First-principles data

compound & space group & method & electron effective mass m* [m₀] \\
\hline
C34H20N2O8 & P-1 & r²SCAN+rVV10 & 17.00 \\